formula	space group	functional	result	measured
Zn2Au6Mg	P-3m1	DFT (r2SCAN)	5d-projected local density of states at the Fermi level per eV per gold atom 0.067; 3d-projected local density of states at the Fermi level per eV per zinc atom 0.006	-
V(C4O4)F·2H2O	P21/c	r2SCAN+U+rVV10	Neel temperature 23 K; magnetic ordering temperature in the mean-field approximation 73 K; Weiss constant θ -74 K; energy width of the spin-wave spectrum 19 meV; speed of the fastest magnons 11 km/s; slowest magnon speed 0.79 km/s	-
tetragonal scheelite BiVO4	I41/a	DFT (r2SCAN)	band-gap shift per unit pressure -25.1 meV/GPa; computed dE_g/d ln V 3.49 eV; computed dE_g^dir/d ln V 2.96 eV; modulus of hydrostatic compression 139 GPa	BiVO4 (C2/c): bulk modulus 150 GPa
C16H32N4O8S2	P-1	r2SCAN+rVV10	mean Bader atomic volume of carbon 9.6 Å³; mean Bader atomic volume of hydrogen 4.7 Å³; mean Bader atomic volume of oxygen 17.7 Å³; mean Bader atomic volume of nitrogen 14.3 Å³; mean Bader atomic volume of sulfur 5.1 Å³	-
KTi2Br6	C2/m	r2SCAN+U+rVV10	conduction-band density-of-states effective mass 3.3 m₀; Nc at 300 K 1.5e+20 per cm³; spacing of the two lowest conduction bands in the spin channel of the CBM 0.89 eV; separation between the spin-up and spin-down conduction band minima 1.70 eV; effective mass of holes 4.1 m₀; density of states effective mass of holes 6.6 m₀	-
GaAu3Ba2	Pmm2	DFT (r2SCAN)	spectral width of the hyperbolic regime 0.00 eV; average interband contribution to Im(ε) in the 800–2500 nm range 30	-
CuNi2Mn	I-4m2	DFT (r2SCAN)	ε2 at 0.5 eV excluding the intraband (Drude) term 55; ε2 at 0.75 eV excluding the intraband (Drude) term 40; ε2 at 1 eV excluding the intraband (Drude) term 44; ε2 at 1.25 eV excluding the intraband (Drude) term 53; ε2 at 1.5 eV excluding the intraband (Drude) term 42; ε2 at 2 eV excluding the intraband (Drude) term 26	-
Y3BO3S3	P-1	DFT (r2SCAN)	ΔEf -2.88 eV per atom	-
C18H12N2O2Pt	P2_1/c	r2SCAN+rVV10 shifted to the HSE06 gap	refractive index at 589 nm in a direction 42° from the a axis 2.27; index of refraction for b-polarized light (589 nm) 2.29; principal refractive index at 589 nm (axis inclined 12° to c) 2.36	-
PrP2	P2_1/c	DFT (r2SCAN)	plasma frequency 0.61 eV; Fermi-surface rms average of vF 2.88 ×10⁵ m/s; bulk resistivity × electron mean free path 401 ×10⁻¹⁶ Ω m²; minimum plasma energy ħω_p 0.34 eV; Drude plasma energy (maximum over directions) 0.72 eV; ρ × λ (best axis) 293 ×10⁻¹⁶ Ω m²	-
FeK3O3	C2/m	r2SCAN+U	elastic constant C11 91.3 GPa; elastic constant C12 20.4 GPa; elastic constant C13 46.3 GPa; elastic constant C22 62.9 GPa; elastic constant C23 25.0 GPa; elastic constant C33 63.5 GPa	-
Al4PtThGe2	R-3m	DFT (r2SCAN)	principal EFG component Vzz at the Th site 7.15 ×10²¹ V/m²; electric field gradient asymmetry η at the thorium nucleus 0.00; absolute value of eQV_zz/h at the thorium nucleus 537 MHz; highest Th NQR frequency 161 MHz; principal EFG component Vzz at the Ge site -3.17 ×10²¹ V/m²; electric field gradient asymmetry η at the germanium nucleus 0.00	-